Compound, Space group, Method, Mean atomic volume [Å3/atom]
GdSnTe, P4/nmm, DFT (r2SCAN), 29
TiTa6Mo5, Cmmm, r2SCAN+rVV10, 17
Hf5ZnSb3, P63/mcm, DFT (r2SCAN), 20
Cd2SiS4, I-42m, r2SCAN+rVV10, 24